DFT results

Task: estimate the r2SCAN+rVV10 result for PtBr<sub>3</sub> (platinum(III) bromide) (R-3).
Answer: distance to the next valence band 0.00 eV

Q: What does r²SCAN give for ordered Mg<sub>0.125</sub>Zn<sub>0.875</sub>O (Cm)?
A: The distance to the next valence band is 0.00 eV.

Q: What does r2SCAN+rVV10 give for PdTlRbBr4 (Pmmm)?
A: The distance to the next valence band is 0.06 eV.

Q: What does r²SCAN give for KScH2As2O8 (C2/c)?
A: The distance to the next valence band is 0.00 eV.

Q: What does r2SCAN+rVV10 give for CsYSnI<sub>6</sub> (P312)?
A: The distance to the next valence band is 0.78 eV.

Task: estimate the r²SCAN result for Cs2LiH3 (Cmcm).
Answer: distance to the next valence band 0.00 eV

Task: estimate the r²SCAN result for Li<sub>3</sub>GaN<sub>2</sub> (lithium gallium nitride) (Ia-3).
Answer: distance to the next valence band 0.00 eV

Task: estimate the r2SCAN+rVV10 result for C<sub>18</sub>H<sub>14</sub>FNO<sub>3</sub>S (P-1).
Answer: distance to the next valence band 0.01 eV

Task: estimate the r2SCAN+rVV10 result for Ta<sub>3</sub>SeBr<sub>6</sub>Cl (P3m1).
Answer: distance to the next valence band 0.00 eV

Task: estimate the r2SCAN+rVV10 result for C<sub>6</sub>H<sub>11</sub>Cl<sub>5</sub>OZr (P-1).
Answer: distance to the next valence band 0.00 eV

Task: estimate the r²SCAN result for Rb<sub>2</sub>PtUO<sub>6</sub> (Fm-3m).
Answer: distance to the next valence band 0.00 eV

Q: What does r2SCAN+rVV10 give for Na<sub>3</sub>Li<sub>3</sub>MgBr<sub>8</sub> (R-3m)?
A: The distance to the next valence band is 0.00 eV.